First-principles data

r2SCAN gives BaMg2Zn3 (Cmcm) a σ_abs/V for a small spherical nanoparticle in water at λ = 400–700 nm of 15 μm²/μm³ and a σ_abs/V for a small spherical nanoparticle in water at λ = 700–1350 nm of 4.2 μm²/μm³. r2SCAN predicts that tetragonal Ti-Co-Pt compound Ti3Co2Pt (P4/mmm) has a σ_abs/V for a small spherical nanoparticle in water at λ = 400–700 nm of 9.7 μm²/μm³ and a σ_abs/V for a small spherical nanoparticle in water at λ = 700–1350 nm of 7.1 μm²/μm³. r2SCAN gives hexagonal La-Ni-Cu compound LaNi3Cu2 (P6/mmm) a σ_abs/V for a small spherical nanoparticle in water at λ = 400–700 nm of 17 μm²/μm³ and a σ_abs/V for a small spherical nanoparticle in water at λ = 700–1350 nm of 3.9 μm²/μm³. r2SCAN predicts that tetragonal Y2Ni4ZnP3 (yttrium nickel zinc phosphide) (P-4m2) has a σ_abs/V for a small spherical nanoparticle in water at λ = 400–700 nm of 19 μm²/μm³ and a σ_abs/V for a small spherical nanoparticle in water at λ = 700–1350 nm of 8.4 μm²/μm³. r2SCAN predicts that hexagonal Sm-Mg-Ga compound SmMgGa (P-62m) has a σ_abs/V for a small spherical nanoparticle in water at λ = 400–700 nm of 16 μm²/μm³ and a σ_abs/V for a small spherical nanoparticle in water at λ = 700–1350 nm of 3.6 μm²/μm³. r2SCAN gives tetragonal Ba-Ca-Au-Sn compound Ba2CaAu3Sn4 (P-4m2) a σ_abs/V for a small spherical nanoparticle in water at λ = 400–700 nm of 20 μm²/μm³ and a σ_abs/V for a small spherical nanoparticle in water at λ = 700–1350 nm of 7.5 μm²/μm³. r2SCAN predicts that TiPt4Zn2Ga (P4/mmm) has a σ_abs/V for a small spherical nanoparticle in water at λ = 400–700 nm of 12 μm²/μm³ and a σ_abs/V for a small spherical nanoparticle in water at λ = 700–1350 nm of 5.8 μm²/μm³. r2SCAN gives La2ScSi2 (P4/mbm) a σ_abs/V for a small spherical nanoparticle in water at λ = 400–700 nm of 16 μm²/μm³ and a σ_abs/V for a small spherical nanoparticle in water at λ = 700–1350 nm of 5.1 μm²/μm³. r2SCAN gives tetragonal Hf2Pd2Ge (hafnium palladium germanide) (P4/mbm) a σ_abs/V for a small spherical nanoparticle in water at λ = 400–700 nm of 12 μm²/μm³ and a σ_abs/V for a small spherical nanoparticle in water at λ = 700–1350 nm of 3.3 μm²/μm³. r2SCAN predicts that tetragonal Zr-Pd-Au compound Zr2Pd9Au (P4/mmm) has a σ_abs/V for a small spherical nanoparticle in water at λ = 400–700 nm of 10 μm²/μm³ and a σ_abs/V for a small spherical nanoparticle in water at λ = 700–1350 nm of 4.3 μm²/μm³. r2SCAN predicts that CaLa2Ru (C2/m) has a σ_abs/V for a small spherical nanoparticle in water at λ = 400–700 nm of 17 μm²/μm³ and a σ_abs/V for a small spherical nanoparticle in water at λ = 700–1350 nm of 6.2 μm²/μm³. r2SCAN gives hexagonal Zr4PN3 (P6_3/mmc) a σ_abs/V for a small spherical nanoparticle in water at λ = 400–700 nm of 30 μm²/μm³ and a σ_abs/V for a small spherical nanoparticle in water at λ = 700–1350 nm of 3.2 μm²/μm³. r2SCAN predicts that tetragonal Hf-Nb-Ag compound Hf2NbAg (P4/mmm) has a σ_abs/V for a small spherical nanoparticle in water at λ = 400–700 nm of 17 μm²/μm³ and a σ_abs/V for a small spherical nanoparticle in water at λ = 700–1350 nm of 5.2 μm²/μm³. r2SCAN predicts that CaRhGa5 (P4/mmm) has a σ_abs/V for a small spherical nanoparticle in water at λ = 400–700 nm of 13 μm²/μm³ and a σ_abs/V for a small spherical nanoparticle in water at λ = 700–1350 nm of 3.9 μm²/μm³. r2SCAN gives MgNi6Al5 (Immm) a σ_abs/V for a small spherical nanoparticle in water at λ = 400–700 nm of 21 μm²/μm³ and a σ_abs/V for a small spherical nanoparticle in water at λ = 700–1350 nm of 8.9 μm²/μm³. r2SCAN gives tetragonal Sc-Rh-Al compound Sc3Rh2Al (P4/mmm) a σ_abs/V for a small spherical nanoparticle in water at λ = 400–700 nm of 18 μm²/μm³ and a σ_abs/V for a small spherical nanoparticle in water at λ = 700–1350 nm of 6.0 μm²/μm³. r2SCAN predicts that tetragonal Ba-Rh-Zn compound BaRh2Zn2 (I4/mmm) has a σ_abs/V for a small spherical nanoparticle in water at λ = 400–700 nm of 17 μm²/μm³ and a σ_abs/V for a small spherical nanoparticle in water at λ = 700–1350 nm of 7.1 μm²/μm³. r2SCAN predicts that orthorhombic Pd2Pt7CuSb2 (palladium platinum copper antimonide) (Cmmm) has a σ_abs/V for a small spherical nanoparticle in water at λ = 400–700 nm of 13 μm²/μm³ and a σ_abs/V for a small spherical nanoparticle in water at λ = 700–1350 nm of 3.4 μm²/μm³. r2SCAN predicts that tetragonal Zr-Nb-In compound Zr2NbIn (P4/mmm) has a σ_abs/V for a small spherical nanoparticle in water at λ = 400–700 nm of 14 μm²/μm³ and a σ_abs/V for a small spherical nanoparticle in water at λ = 700–1350 nm of 4.5 μm²/μm³. r2SCAN gives monoclinic La-Y-Ru-Sn compound LaYRu2Sn2 (Cm) a σ_abs/V for a small spherical nanoparticle in water at λ = 400–700 nm of 15 μm²/μm³ and a σ_abs/V for a small spherical nanoparticle in water at λ = 700–1350 nm of 5.0 μm²/μm³. r2SCAN gives CaAgAu2Ga (I-4m2) a σ_abs/V for a small spherical nanoparticle in water at λ = 400–700 nm of 31 μm²/μm³ and a σ_abs/V for a small spherical nanoparticle in water at λ = 700–1350 nm of 4.3 μm²/μm³. r2SCAN predicts that orthorhombic Ca-Ni-In compound CaNi2In5 (Immm) has a σ_abs/V for a small spherical nanoparticle in water at λ = 400–700 nm of 14 μm²/μm³ and a σ_abs/V for a small spherical nanoparticle in water at λ = 700–1350 nm of 4.4 μm²/μm³. r2SCAN predicts that orthorhombic La-Cu-Ag compound La3CuAg2 (Cmmm) has a σ_abs/V for a small spherical nanoparticle in water at λ = 400–700 nm of 25 μm²/μm³ and a σ_abs/V for a small spherical nanoparticle in water at λ = 700–1350 nm of 7.3 μm²/μm³. r2SCAN predicts that Pt2AuAl (P4/mmm) has a σ_abs/V for a small spherical nanoparticle in water at λ = 400–700 nm of 13 μm²/μm³ and a σ_abs/V for a small spherical nanoparticle in water at λ = 700–1350 nm of 2.1 μm²/μm³.